DFT results

cubic PbCaTiSnO6 in F-43m was studied in SevenNet-0 (machine-learned potential), where its volume equals 13.0 A^3/atom.